Compound & Space group & Case & Method & Remark & ²⁹Si isotropic hyperfine coupling constant [MHz] & ²⁹Si anisotropic HFCC A_aniso (A∥ = A_iso + 2A_aniso) [MHz] \\
\hline
4H-SiC & P63mc & Si on C's site next to interstitial C, 4H polytype, charge +1, spin 1/2, on the quasi-cubic site of C, about Cs symmetry, nucleus: Si with 4 C at 1.85 to 1.88 Å, 2.76 Å from the atom with the most spin, mean of 2 alike & DD-PBE0 on HSE06 geometries & this charge is never the stable one; the isotropic part lacks core polarization & -88.5 & -8.46 \\